Calculated properties

When ZrMoN2 [P-3m1] is calculated with MACE-MPA-0 (machine-learned potential), the bulk modulus is 274 GPa. When FeNi₂ [Fd3̄m, No. 227] is calculated with LDA, the density of states within about 0.2 eV of the Fermi level is 1.323 states/eV per atom, the spin polarisation near the Fermi level is -60.60 %, the largest spin moment on one atom is 2.683 μB and the energy relative to the Cmmm structure is 208.1 meV/atom.